Calculated properties

1T-HfS2-monolayer-supported Cu4 cluster, unreacted with the surface / HSE06+D3(BJ)//r²SCAN+rVV10 (remark: the same calculation in r2SCAN+rVV10 missed its lab check; the program warned about an electronic state; the flat form isn't level) / energy of the heaped or upright form less the flat-lying form: -0.54 eV
the gas-phase dissociative ionization e⁻ + Ru(OH)2 → Ru(OH) + OH⁺ + 2 e⁻ / CCSD(T)//ωB97X-D3(BJ) (remark: not checked against measurements) / thermochemical threshold energy at 0 K: 17.07 eV
aq. reaction producing GeH3(OH) + GeCl(OH)2(OGeH3) from HCl + Ge(OH)2(OGeH3)2, undissociated molecules at 1 mol/L in pure water, no explicit solvent / PBE0-D3(BJ)/SMD//B3LYP-D4 (remark: checked against only a few measurements) / Gibbs energy of reaction at 25 °C: -36.1 kJ/mol
corundum-type Ga2O3, Co interstitial defect, with the pure elements as reservoirs / r²SCAN with HSE06 band edges (remark: a lower state may be missing; an unsure finite-size correction; not checked against measurements) / formation energy with Fermi level in mid gap: 0.81 eV / most stable charge with Fermi level in mid gap: 3 e
amorphous SiO2 with one OH group per six Si atoms (Si36O75H6 model), one triplet O2 molecule, at one cell's bottleneck, centred 2.37 Å from the nearest atom of the undisturbed glass, closest contact O to O 2.64 Å / r²SCAN+rVV10 (remark: the glass is a bond-switching model; the search can miss sites where the gas takes an electron or reacts) / length of the hop over the barrier: 5.3 Å / largest net move of an atom of the glass in the hop over the barrier: 0.2 Å / barrier of that single hop from its shallower side (at coarser settings): 0.18 eV / barrier of that single hop from its deeper side (at coarser settings): 0.44 eV
bilayer of GaSe-type Ga2SSe (Se-Ga-Ga-S from the bottom) on H-MoTe2 in AbA BccB stacking, sites lettered from the bottom, anions in capitals, strained to a common lattice / DFT (LDA) (remark: not checked against measurements) / valence band maximum relative to the vacuum above: -5.456 eV / conduction band minimum relative to the vacuum above: -4.378 eV
gaseous (1,3-cyclohexadiene)(methylcyclopentadienyl)iridium (Ir(MeCp)(chd)), C atom (bonded to 3 H and C), isolated molecule / r²SCAN on r²SCAN+rVV10 geometries / Bader charge of C (ground state): 0.03 e / Bader charge of C (with the core hole, counting its charge): -1.13 e
polar orthorhombic (Pca21) Hf0.5Zr0.5O2 with Al on 12.5% of the cation sites, Ti on 6.25% of the cation sites and compensating vacancies on 3.12% of the O sites, stress-free, one quasi-random Hf13Zr13Al4Ti2O62 cell, single domain, axis 1 the long one and 3 along the polarization as counted from fluorite / r²SCAN+rVV10 (remark: not checked against measurements; a more distorted form of the stress-free polar phase is lower; uncertain, as one strain is very soft) / piezoelectric constant d33: -5.6 pm/V / piezoelectric constant d31: -6.8 pm/V / piezoelectric constant d32: 0.0 pm/V / piezoelectric constant d15: -10.6 pm/V / piezoelectric constant d24: 4.0 pm/V
Ca-doped wurtzite ZnO with Ca on 8.33% of cation sites, stress-free, one quasi-random Zn44Ca4O48 cell, single domain / DFT-PBEsol (remark: the same calculation in r2SCAN+rVV10 missed its lab check) / piezoelectric constant d33: 16.5 pm/V / piezoelectric constant d31: -7.7 pm/V / piezoelectric constant d15: -13.3 pm/V / piezoelectric constant d33,f of a clamped film (along c): 7.54 pm/V
the reaction CN* → C* + N* on Si-terminated C49-TiSi2(021) (axes a < c < b) / rev-vdW-DF2 / C-N distance in the transition state (breaking bond): 1.97 Å / magnitude of the transition state's imaginary frequency (rigid slab): 494 cm-1 / net Bader charge on the adsorbate in the transition state: -3.41 e / zero-point correction to the forward barrier: -0.06 eV
hydrogenated a-C containing 36 atom % H (C96H54 supercell), reaction C=C + HF → C(F)-CH of one molecule with one C=C bond, at one 1.35 Å bond picked for a low transition state, with the attacked C bonded to 3 C, and the double bond's other C to 3 C at angles of 109° and 115° to the bond / rev-vdW-DF2 on r²SCAN+rVV10 geometries (remark: the same calculation in r2SCAN+rVV10 missed its lab check on reaction energies; the glass is a bond-switching model) / reaction energy (from the free gas and the empty glass, negative if favourable): 0.02 eV
initially bare Ru(0001), after adsorbing 15.9 Br per nm², removal of one surface atom as RuBr4(g), 0.76 nm² cell / RPBE//r²SCAN+rVV10 (remark: not checked against measurements; a rebuilt layer, which a real surface needn't reach; an upper bound; r2SCAN+rVV10's magnetism here may be an artefact) / removal energy (at the easiest site found, with any ligands taken from the surface): 0.31 eV
cyclo[C(CHCH2)CHCHCHCHCH]* + O* → cyclo[C(CHCH)CHCHCHCHCH]* + OH* on Mo(110) / rev-vdW-DF2 (remark: this method missed its lab check) / activation barrier from the separately adsorbed reactants: 1.36 eV
cubic In2O3, Zn on the In site, on the 24d site with 6 O neighbours at a mean 2.19 Å / DFT (r2SCAN) (remark: the spin is unsure) / unpaired electrons (charge +2): 1 / unpaired electrons (charge +1): 0.0 / unpaired electrons (charge 0): 1 / unpaired electrons (charge -1): 0.0 / local moment on the Zn atom (charge +2, in its PAW sphere): 0.08 μB / local moment on the Zn atom (charge 0, in its PAW sphere): 0.10 μB
bare monoclinic HfO2(-111), etch step CCl4(g) → CCl3 (near the surface, with no covalent bond to it) + Cl (on 1 Hf), where the CCl3 is held as a cation (CCl4 breaking its C-Cl bond), 1.31 nm² cell / rev-vdW-DF2//r²SCAN+rVV10 (remark: not checked against measurements; the saddle may be that of another motion) / activation barrier (from the adsorbed state): 0.94 eV / transition-state energy (relative to the separated reactants): 0.28 eV / reverse barrier: 0.08 eV / overall barrier (largest rise from any state to a later one): 0.94 eV
gas-phase Ru(CH2CHCHCH2)(CO)2 + Si2H6 → Ru(CH2CHCHCH2)(SiH3)2(CO)2 oxidative addition transition state, singlet path / ωB97X-D3(BJ) / magnitude of the imaginary frequency: 341 cm-1 / total Hirshfeld charge on the first reactant's atoms: 0.06 e
aqueous half-reaction [SnF2(OH)2(H2O)2] + 2 e⁻ ⇌ [SnF2(OH)2]²⁻ + 2 H2O / r²SCAN-D4/SMD//B3LYP-D4 with 12 explicit outer waters (remark: the method's mean absolute error on like measurements is 0.30 V) / standard reduction potential vs SHE: -0.36 V
SiC (space group P6_3mc), H interstitial at the (6,2) double Shockley stacking fault on the (0001) plane, 4H polytype, Zhdanov numbers counted towards the Si face, charge +1 / HSE06 on r²SCAN geometries (VASP) (remark: not checked against measurements; a relaxation didn't converge; uncertain by about 0.01 eV from the potential step across the fault) / segregation energy (on the lowest site in or beside the fault, negative if bound, from the side of the polar fault on which the guest's energy is lower): 0.001 eV
amorphous In-Ga mixed oxide with a molar In-to-Ga ratio of 1:5, O atom (bonded to 3 Ga; 3.76 Å from the defect) at interstitial H (charge -1; as a hydroxyl; nearest metals Ga at 2.4 Å, Ga at 2.4 Å, In at 2.5 Å, In at 2.6 Å and Ga at 3.0 Å) / HSE06 on r²SCAN geometries (remark: such values missed their lab check; a learned potential made the glass; metals trap two of the electrons, and in HSE06 such forms are almost never as stable as charge +1) / quadrupole coupling C_Q of ¹⁷O: 2.89 MHz
S at the Cu(111)/β-Si3N4(0001) coincidence interface, one solute atom per 0.50 nm², matched at 9:1 surface cells, rotated by 0°, Si3N4 strained by -0.3% and -0.3% / DFT (r2SCAN) (remark: this method missed its lab check; an idealized interface, with no sites tried inside the Si3N4; the conductor would break within itself first; the fracture surfaces are metastable; includes a transfer of charge that parted faces wouldn't have) / Rice-Wang change in the work of separation per solute atom (negative if embrittling) (solute on the Si3N4 fracture surface): -0.42 eV / change in the work of separation per area (solute on the Si3N4 fracture surface): -0.14 J/m²
gas-phase reaction AlCl2(StBu) → AlCl2(SH) + Me2C=CH2 / transition-state theory on PBE0-D3(BJ) (remark: not checked against measurements) / log10 of the high-pressure rate constant in s⁻¹ (200 °C): -6.7 / log10 of the high-pressure rate constant in s⁻¹ (300 °C): -3.0 / log10 of the high-pressure rate constant in s⁻¹ (400 °C): -0.4
gas-phase dissociative electron attachment e⁻ + SiH3(NEtMe) → SiH3 + NEtMe⁻ / ωB97M-V//ωB97X-D3(BJ) (remark: not checked against measurements) / thermochemical threshold energy at 0 K: 3.24 eV
LiAg2Ge (space group Fm-3m), r2SCAN structure / DFT-PBEsol / product ρλ of resistivity and mean free path (constant mean free path): 12.1 ×10⁻¹⁶ Ω m²
Mo3Al8 (space group C2/m) / optB88-vdW//rev-vdW-DF2 / harmonic enthalpy of formation at 298 K: -0.325 eV/atom
amorphous Ga-Zn mixed oxide with a molar Ga-to-Zn ratio of 5:1, Ga atom (bonded to 4 O; 3.22 Å from the defect) at interstitial H (charge -1; as H on metal; nearest metals Ga at 1.6 Å, Ga at 2.4 Å, Ga at 2.9 Å, Ga at 3.0 Å and Zn at 3.1 Å) / HSE06 on r²SCAN geometries (remark: such values missed their lab check; a learned potential made the glass; usually not the lowest form at this charge; the sign means little, as η is near 1) / quadrupole coupling C_Q of ⁷¹Ga: 16.1 MHz
CH3F adsorbate on the Co/Si-terminated CoSi(100) facet / r²SCAN+rVV10//rev-vdW-DF2 (remark: the same calculation in rev-vdW-DF2 missed its lab check; the slab's lower magnetic state isn't used) / adsorption energy (negative if bound): -0.49 eV / formation energy (against CH4(g), HF(g) and H2(g)): 0.71 eV
In (single atom) / free-standing pristine 1L 1T-TiS2 / RPBE on r²SCAN+rVV10 geometries (remark: the same calculation in r2SCAN+rVV10 missed its lab check) / binding energy (at its deepest site, against the free atom, positive if bound): 2.38 eV / energy relative to the free atom (at the transition state for passing through): 2.09 eV
W (space group Im-3m), interstitial hydrogen atom at a ⟨100⟩-type edge dislocation, Burgers vector ⟨100⟩, line along ⟨011⟩, glide plane (011), one defect per 8.9 Å of line / DFT-PBEsol / distance from H to its nearest atom (at the core): 1.97 Å / Löwdin charge of H (at the core): -0.16 e / distance of its best site from the core's centre: 1.8 Å / excess Voronoi volume of its best site in the clean core: 14.2 %
F-atom loss on electron ionization of gaseous CF3CHO (products: CF2CHO⁺ + F + 2 e⁻), parent molecule: trifluoroacetaldehyde / PBE0-D3(BJ)//ωB97X-D3(BJ) / thermochemical threshold energy at 0 K: 13.97 eV
amorphous Al2O3 with 7.2 OH per nm², reaction [C2H5O]* + HfCl4 → Cl* + [C2H5O]HfCl3 at a full inhibitor layer of ethanol (bound by EtOH + OH* → C2H5O* + H2O; 5.4 per nm²), less one molecule per cell,, 1.11 nm² cell, gas at 10 Pa / transition-state theory on ωB97M-V//r²SCAN+rVV10 (remark: not checked against measurements; from a constrained structure, not a true saddle; one patch of a glass that a learned potential made; the products lie above the transition state; the slab has a lower form; with estimated vibrations) / log10 of the net rate per site in s⁻¹, ignoring competing reactions (150 °C): -2.5 / log10 of the net rate per site in s⁻¹, ignoring competing reactions (250 °C): 1.6 / log10 of the net rate per site in s⁻¹, ignoring competing reactions (350 °C): 3.5
elementary step CHCHCHCHCO* + O* → CCHCHCHCO* + OH* on Rh(111) / RPBE//rev-vdW-DF2 (remark: not checked against measurements) / reaction energy (each species adsorbed separately): 0.36 eV
anatase-type TiO2, (101) film at -3% biaxial strain, space group C2/m, the ideal anatase cell's axes, single domain at 0 K and fixed strain / DFT (LDA) (remark: the same calculation in r2SCAN+rVV10 missed its lab check) / lowest principal static permittivity: 22.0 / middle principal static permittivity: 34.5 / highest principal static permittivity: 55.6